Simulation summary

Task: estimate the GW (G0W0@r²SCAN) result for Ca3VN3 [Cmcm].
Answer: calculated band gap 1.67 eV

Task: estimate the r2SCAN result for Sr3Al2ZrO8 (strontium aluminum zirconium oxide) [P-3m1, trigonal].
Answer: volume 13.9 Å³/atom

Task: estimate the r2SCAN result for Sc2Ti4In3C3 (scandium titanium indium carbide) [C2/c, monoclinic].
Answer: electrons per atom (filled shells, Sc 3d) 1.8, band centre from the Fermi level (filled shells, Sc 3d) -2.15 eV, electrons per atom (filled shells, Ti 3d) 2.8, band centre from the Fermi level (filled shells, Ti 3d) -2.12 eV, electrons per atom (filled shells, In 5s) 1.2 and band centre from the Fermi level (filled shells, In 5s) -5.51 eV

Task: estimate the r²SCAN+U result for Ag5Cu3F12 (silver copper fluoride) [P-62m, hexagonal].
Answer: mean Bader charge (Ag) 0.91 e, mean Bader charge (Cu) 1.43 e and mean Bader charge (F) -0.73 e

Q: What does r2SCAN give for intermetallic Cu3Au3Zn8 [P-1, triclinic]?
A: The states at the Fermi level is 0.26 per eV per atom.

Task: estimate the HSE06 result for CuCrSbO6 [P4_2nm, tetragonal].
Answer: calculated least direct gap 1.65 eV and calculated band gap with spin-orbit coupling 1.55 eV

Q: What does r²SCAN+rVV10 shifted to the HSE06 gap give for C18H30Cl2O2P2PtS2 [P-1, triclinic]?
A: The refractive index at long wavelengths is 1.82, the electronic permittivity is 3.32, the refractive index at 589 nm is 1.87, the birefringence at long wavelengths is 0.200, the birefringence at 589 nm is 0.242 and the Abbe number is 22.

Task: estimate the r²SCAN+rVV10 result for 1T-hafnium(IV) telluride [P-3m1, trigonal].
Answer: states at the Fermi level per eV per atom of its element (Hf 5d) 0.21, states at the Fermi level per eV per atom of its element (Te 5s) 0.002 and states at the Fermi level per eV per atom of its element (Te 5p) 0.072

Task: estimate the r2SCAN result for intermetallic La2Rh2Al3 [C2/m, monoclinic].
Answer: volume 20.9 Å³/atom

Q: What does r2SCAN give for LaAl2 [P63/mmc]?
A: The plasma frequency is 3.58 eV, the rms Fermi velocity is 3.82 ×10⁵ m/s, the resistivity times mean free path is 16.1 ×10⁻¹⁶ Ω m², the lowest plasma frequency is 3.42 eV, the highest plasma frequency is 3.88 eV and the resistivity times mean free path along best axis is 14.3 ×10⁻¹⁶ Ω m².

Q: What does r²SCAN+rVV10 give for C12H13BrO2 [C2, monoclinic]?
A: The electrons per atom (filled shells, Br 4p) is 5.0 and the band centre from the valence band top (filled shells, Br 4p) is -1.95 eV.

Q: What does r2SCAN give for Bi2InRhO6 (bismuth indium rhodium oxide) [P2_1/c, monoclinic]?
A: The energy above hull is 45 meV/atom, the cohesive energy is 4.23 eV/atom, the density is 9.24 g/cm³ and the formation energy with spin-orbit coupling is -1.197 eV/atom.

Q: What does r²SCAN+rVV10 give for KGaSb4 [Pnma]?
A: The quadrupole coupling size (Ga) is 3.03 MHz and the highest NQR line (Ga) is 1.52 MHz.

Q: What does r2SCAN give for intermetallic Zr3NiRu2Ga3 [P-62m, hexagonal]?
A: The unscreened plasma energy of free electrons is 3.33 eV, the least unscreened plasma energy over polarisations is 2.23 eV, the lowest plasmon is 16.72 eV, the sunlight absorbed by an opaque piece is 43 %, the daylight through a 10 nm film is 20 % and the width of hyperbolic range is 0.00 eV.

Q: What does r2SCAN give for FeCo6Ge (iron cobalt germanide) [P-6m2, hexagonal]?
A: The electrons per atom (filled shells, Fe 3d) is 6.7, the band centre from the Fermi level (filled shells, Fe 3d) is -2.84 eV, the electrons per atom (filled shells, Co 3d) is 7.8, the band centre from the Fermi level (filled shells, Co 3d) is -2.63 eV, the electrons per atom (filled shells, Ge 4s) is 1.5 and the band centre from the Fermi level (filled shells, Ge 4s) is -10.25 eV.

Task: estimate the r²SCAN+rVV10 result for PtRh3Te8 (platinum rhodium telluride) [C2/m, monoclinic].
Answer: reflectance (450 nm) 57 %, reflectance (550 nm) 56 %, reflectance (633 nm) 57 % and reflectance (650 nm) 57 %

Q: What does r2SCAN give for the 193Ir Mössbauer effect in intermetallic Rh2IrZn9 [P-1, triclinic]?
A: The isomer shift against Ir metal (Ir) is -0.59 mm/s.

Q: What does r²SCAN shifted to the HSE06 gap give for PrSF [P4/nmm, tetragonal]?
A: The refractive index at 589 nm (across c) is 2.48 and the refractive index at 589 nm (along c) is 2.26.
Experiment gives PrSF (P4/nmm) a refractive index of 2.1 (at 589 nm, middle principal value).

Task: estimate the r²SCAN+U+rVV10 result for NiC4O4·6H2O [P21/c].
Answer: electrons per atom (filled shells, Ni 3d) 8.2, band centre from the valence band top (filled shells, Ni 3d) -2.03 eV, electrons per atom (filled shells, H 1s) 0.4, band centre from the valence band top (filled shells, H 1s) -7.17 eV, electrons per atom (filled shells, C 2p) 2.3 and band centre from the valence band top (filled shells, C 2p) -4.84 eV

Task: estimate the r2SCAN result for intermetallic TiCu2Ga3 [Cmmm, orthorhombic].
Answer: shear modulus 63.9 GPa, Young's modulus 164 GPa, Poisson ratio 0.28, density 7.59 g/cm³, hydrostatic bulk modulus 125 GPa and universal anisotropy index 0.13

Task: estimate the r²SCAN+rVV10 shifted to the HSE06 gap result for C9H7FeO4 [P-1, triclinic].
Answer: refractive index at 589 nm (at 34° from a) 1.88, refractive index at 589 nm (at 13° from b) 1.91 and refractive index at 589 nm (at 38° from c) 2.04

Task: estimate the HSE06 result for HfTi2Pt4Sb4 [I-42m].
Answer: calculated least direct gap 1.89 eV, calculated band gap with spin-orbit coupling 1.36 eV and calculated least direct gap with spin-orbit coupling 1.76 eV

Task: estimate the r2SCAN result for Co5MnSe8 [F-43m].
Answer: site moments (Mn) 3.94 μB

Task: estimate the r2SCAN result for Ca4RhPd [C2/c].
Answer: permittivity at 633 nm (ε1) -5.2 and permittivity at 633 nm (ε2) 11